Simulation summary

periclase (MgO), P_Mg, q = +3 by r²SCAN -> displacement of P from the lattice site 0.00 Å